DFT results

[PBE+D3(BJ)] MoWS3Se (#156), V_S^{0} defect (site 4 of 6), 36-atom simulation cell, with respect to the elemental phases: formation energy = 3.3 eV